Simulation summary

Al_N in 2H-AlN (most stable configuration of each charge state) was studied in HSE06 (remark: not checked against measurements), where its relaxation volume (charge -1, Fermi level at the valence band top) equals 22.1 Å³, its relaxation volume (charge -1, Fermi level at the conduction band bottom) equals 15.1 Å³, its slope of the formation energy with tensile biaxial strain in the (001) plane (charge -1, Fermi level at the valence band top) equals -493 meV/%, its slope of the formation energy with tensile strain under uniaxial stress along [100] (charge -1, Fermi level at the valence band top, minimum over orientations) equals -200 meV/% and its slope of the formation energy with tensile strain under uniaxial stress along [100] (charge -1, Fermi level at the valence band top, maximum over orientations) equals -125 meV/%.
Se_O in monoclinic HfO2 [P2_1/c] (most stable configuration of each charge state) was studied in r²SCAN (remark: not checked against measurements), where its relaxation volume (charge +2, Fermi level at the valence band top) equals 9.3 Å³, its relaxation volume (charge +2, Fermi level at the conduction band bottom) equals 11.0 Å³, its slope of the formation energy with tensile biaxial strain in the (001) plane (charge +2, Fermi level at the valence band top) equals -254 meV/% and its slope of the formation energy with tensile strain under uniaxial stress along [100] (charge +2, Fermi level at the valence band top) equals -37 meV/%.
Within r²SCAN, O_i in zinc-blende SiC (at the lowest point of the migration energy curve) (remark: depends on the cell's size; not checked against measurements) is found to have a relaxation volume (charge 0) of 10.3 Å³.
Within r²SCAN, off-center N on Si's site in ScSi [Cmcm] is found to have a relaxation volume (192-site supercell) of -3.1 Å³, a distance from the defect atom to the nearest Sc atom of 2.02 Å, a displacement of the N defect atom from the center of its site of 0.88 Å and a Bader charge of the N defect atom of -1.82 e.
The C_Si-Sn_Si complex in diamond cubic Si (most stable configuration of each charge state) was studied in HSE06, where its relaxation volume (charge 0) equals -12.8 Å³, its slope of the formation energy with tensile biaxial strain in the (001) plane (charge 0) equals 98 meV/%, its slope of the formation energy with tensile strain under uniaxial stress along [110] (charge 0, minimum over orientations) equals 39 meV/% and its slope of the formation energy with tensile strain under uniaxial stress along [110] (charge 0, maximum over orientations) equals 53 meV/%.
Pb_Si in quartz (SiO2) [P3_221] (most stable configuration of each charge state) was studied in r²SCAN (remark: not checked against measurements), where its relaxation volume (charge -1, Fermi level at the valence band top) equals 28.8 Å³ and its relaxation volume (charge -1, Fermi level at the conduction band bottom) equals 13.9 Å³.
Within HSE06, Si on Al's site next to a vacancy of O in α-Al2O3 [R-3c] (in its lowest form at each charge) (remark: not checked against measurements) is found to have a relaxation volume (charge +1, Fermi level at the valence band top) of -2.9 Å³, a relaxation volume (charge +1, Fermi level at the conduction band bottom) of 5.3 Å³, a slope of the formation energy with tensile biaxial strain in the (001) plane (charge +1, Fermi level at the valence band top) of 164 meV/%, a slope of the formation energy with tensile strain under uniaxial stress along [100] (charge +1, Fermi level at the valence band top, minimum over orientations) of 37 meV/% and a slope of the formation energy with tensile strain under uniaxial stress along [100] (charge +1, Fermi level at the valence band top, maximum over orientations) of 73 meV/%.
Within r²SCAN, Ag_Ru in B2 RuAl [Pm-3m] (remark: not checked against measurements) is found to have a relaxation volume of 3.6 Å³, a slope of the formation energy with tensile biaxial strain in the (001) plane of -54 meV/% and a slope of the formation energy with tensile strain under uniaxial stress along [100] of -18 meV/%.
Pt_Si in zinc-blende Si0.5Ge0.5 [F-43m] (alloy with ordered site occupancies, energetically preferred defect structure taken separately for each charge) was studied in r²SCAN (remark: not checked against measurements), where its relaxation volume (charge +1, Fermi level at the valence band top) equals 1.7 Å³, its relaxation volume (charge +1, Fermi level at the conduction band bottom) equals -1.1 Å³, its slope of the formation energy with tensile biaxial strain in the (001) plane (charge +1, Fermi level at the valence band top, minimum over orientations) equals -50 meV/%, its slope of the formation energy with tensile biaxial strain in the (001) plane (charge +1, Fermi level at the valence band top, maximum over orientations) equals 8 meV/%, its slope of the formation energy with tensile strain under uniaxial stress along [110] (charge +1, Fermi level at the valence band top, minimum over orientations) equals -67 meV/% and its slope of the formation energy with tensile strain under uniaxial stress along [110] (charge +1, Fermi level at the valence band top, maximum over orientations) equals 19 meV/%.
Within r²SCAN, In_Ni in fluorite-type NiSi2 (remark: not checked against measurements) is found to have a relaxation volume of 27.0 Å³, a slope of the formation energy with tensile biaxial strain in the (001) plane of -167 meV/% and a slope of the formation energy with tensile strain under uniaxial stress along [100] of -49 meV/%.
Within HSE06, the Vac_O-Vac_O complex in sinoite (Si2N2O) (most stable configuration of each charge state) (remark: not checked against measurements) is found to have a relaxation volume (charge -1, Fermi level at the valence band top) of -14.6 Å³ and a relaxation volume (charge -1, Fermi level at the conduction band bottom) of -23.8 Å³.
Off-center C on the Si site in cubic RhSi [P2_13] was studied in r²SCAN, where its relaxation volume (216-site supercell) equals 1.7 Å³, its distance from the defect atom to the nearest Rh atom equals 1.95 Å, its displacement of the C defect atom from the center of its site equals 1.07 Å and its Bader charge of the C defect atom equals -0.87 e.